Calculated properties

With PBEsol, we obtain for rocksalt AlN co-doped with 8.33% Si on the cation sublattice and 8.33% C on the anion sublattice (zero pressure, one Al$_{44}$Si$_{4}$C$_{4}$N$_{44}$ SQS) (remark: the same calculation in r2SCAN+rVV10 missed its lab check) an energy relative to the wurtzite phase of 293.0 meV per formula unit.
With HSE06 on r2SCAN+rVV10 geometries, we obtain for B3-type GaN with cation-site occupancies of 25% Ca and 25% Ge (zero pressure, one Ga$_{24}$Ca$_{12}$Ge$_{12}$N$_{48}$ SQS) (remark: not checked against measurements) an energy relative to the wurtzite phase of 75.0 meV per formula unit.
With HSE06 on r2SCAN+rVV10 geometries, we obtain for B3-type Al$_{0.67}$Sc$_{0.33}$N with cation-site occupancies of 2.08% Zn and 2.08% Ti (zero pressure, one Al$_{30}$Sc$_{16}$TiZnN$_{48}$ SQS) (remark: not checked against measurements) an energy relative to the wurtzite phase of 111.9 meV per formula unit.
With LDA, we obtain for layered hexagonal ZnO with Zr donors on 4.17% of the cation sublattice and compensating metal-site vacancies on 4.17% of it, flat layers imposed (zero pressure, one Zn$_{44}$Zr$_{2}$O$_{48}$ SQS) (remark: not checked against measurements) an energy relative to the wurtzite phase of 86.4 meV per formula unit.